Computed values

## hexagonal Ag3BaZn2 (10-11) (space group P6/mmm)
r²SCAN+rVV10 results
surface energy per unit area: 0.95 J/m^2

## tetragonal BePt2Ta (space group P4/mmm)
DFT (r2SCAN) results
net magnetic moment μ: 0.00 Bohr magnetons per atom